DFT results

ordered LaIn0.5Ga1.5 [Fmmm] by r2SCAN → NN Ga–Ga separation 2.46 Å, In–Ga nearest-neighbor distance 2.63 Å, La–Ga nearest-neighbor distance 3.34 Å, La–In nearest-neighbor distance 3.41 Å
Zr2TaGa2 [P4/mbm] by r2SCAN → mean Bader effective charge QB of Zr 1.35 e, mean Bader effective charge QB of Ta 0.02 e, mean Bader effective charge QB of Ga -1.36 e
Pt6AuB3 [P1] by r2SCAN → mean Bader effective charge QB of Pt -0.27 e, mean Bader effective charge QB of Au 0.06 e, mean Bader effective charge QB of B 0.52 e
V12RuSi3 [Pmmm] by r2SCAN → imaginary part of the interband dielectric function at 0.5 eV 128, imaginary part of the interband dielectric function at 0.75 eV 78, imaginary part of the interband dielectric function at 1 eV 60, imaginary part of the interband dielectric function at 1.25 eV 55, imaginary part of the interband dielectric function at 1.5 eV 47, imaginary part of the interband dielectric function at 2 eV 29
FeB [Cmcm] by r2SCAN → number of electrons in occupied 3d states per Fe atom 6.7, barycentre of the filled part of the Fe 3d band referenced to the Fermi energy -3.24 eV, number of electrons in occupied 2p states per B atom 2.7, barycentre of the filled part of the B 2p band referenced to the Fermi energy -5.87 eV
Eu2SiO3Cl2 [I4/m] by r2SCAN → ΔE_hull 0.0 meV per atom, atomization energy per atom 5.57 eV atom⁻¹, mass per unit volume 5.08 g/cm3
Ti4CrFe3 [P4/mmm] by r2SCAN → volume scaling exponent of the magnetic moment 4.97, bulk modulus 178 GPa
MnTiO3 [Pnma] by r2SCAN+U → bulk modulus 205 GPa; vs measured: bulk modulus = 227 GPa (perovskite (MnTiO3-III), single crystal, high-pressure phase, extrapolated to zero pressure, diamond-anvil single-crystal XRD)
SrLa2Pd4Ge4 [Immm] by r2SCAN → shear modulus G 31.1 GPa, E-modulus 83.9 GPa, Poisson's ratio ν 0.35, mass per unit volume 7.57 g/cm3, bulk modulus 89.1 GPa, universal elastic anisotropy index 0.24
EuAuSn [Imm2], Eu-151 Mossbauer data by r2SCAN → average isomer shift relative to EuF3 -9.9 mm/s
Na3Sc2V3O12 garnet by r2SCAN → volume per atom 12 Å3/atom
Fr3LuF6 [I4/m] by r2SCAN → E_f -3.5 eV atom⁻¹
CaPtBr5 [C2/c] by r2SCAN+rVV10 → reflectance at 450 nm 21 %, reflectance at 550 nm 27 %, reflectance at 633 nm 33 %, reflectance at 650 nm 34 %
SrInGe [C2/m] by r2SCAN → shear modulus G 23.9 GPa, E-modulus 60.7 GPa, Poisson's ratio ν 0.27, mass per unit volume 5.60 g/cm3, bulk modulus 43.0 GPa, universal elastic anisotropy index 0.71
SrMgAg2Zn2 [P-3m1] by r2SCAN → unscreened Drude plasma frequency ħω_p 6.08 eV, smallest principal Drude plasma energy ħω_p 3.95 eV, energy of the lowest-lying plasmon 8.70 eV, localised surface plasmon Q factor (−ε1/ε2) for 633 nm light 1.2, solar energy absorption of an opaque layer 28 %, daylight transmittance of a 10 nm film 37 %
Ni5CuAl2 [I4/mmm] by r2SCAN → hyperbolic bandwidth 0.00 eV, average interband ε₂ between 800 and 2500 nm 47